First-principles data

STeTl (P1) by DFT-PBEsol → S-wave velocity of the polycrystalline material 1.306 km s⁻¹, θD from the mean sound velocity 140.8 K
CdPd (Pm-3m) by AM05 (remark: without LO-TO splitting) → top zone-centre optical mode 176 cm⁻¹
WTe2 (P-6m2) by vdW-DF-cx → calculated band gap 0.93 eV [expt.: WTe2 (1T', 6-layer polytype): band gap = 0.06 eV (quantum spin Hall monolayer on bilayer graphene/6H-SiC, scanning tunneling spectroscopy)]
GeRuSc (P-62m) by SevenNet-0 (machine-learned potential) → ΔEf -0.83 eV/atom
YSi2 (P6/mmm), +0.8% uniaxial strain along [0001] by PET-MAD-S 1.6 (machine-learned potential) → lowest zone-centre optic mode frequency (negative when imaginary) 154.3 cm⁻¹
MgGe2O5 (Cmcm) by rSCAN → calculated direct gap Eg,dir 3.351 eV
AgHfZn (P4/nmm) by DFT-r2SCAN → volume 17.8 A^3/atom
LiCuC2 (P4/mmm) by rev-vdW-DF2 → lowest zone-centre optic mode frequency (negative when imaginary) 177.8 cm⁻¹
1T-TaTe2 (P-3m1) by HSE06+D3(BJ) → mean density of states in a window of roughly ±0.2 eV centred on EF 0.444 states/eV per atom, ⟨vF⟩ 6.950 10⁵ m/s
GeTa (P-6m2) by DFT-r2SCAN → mean density of states in a window of roughly ±0.2 eV centred on EF 0.399 states/eV per atom, ⟨vF⟩ 6.726 10⁵ m/s
KIrSe2 (R-3m) by RS-DDH → calculated band gap 1.68 eV
ruthenium tetraoxide (C2/c), at 3 GPa by rVV10 → lowest zone-centre optic mode frequency (negative when imaginary) 66.59 cm⁻¹
Y3SnC (Pm-3m) by DFT-HSE06 → calculated band gap 0.00 eV
YScCu (I4mm) by LAK → volume 23.6 A^3/atom
Ga3Ru2Y (P6/mmm) by DFT-HSE06 → calculated band gap 0.00 eV
Y4BNS2 (P2/m) by rev-vdW-DF2 → mean density of states in a window of roughly ±0.2 eV centred on EF 0.205 states/eV per atom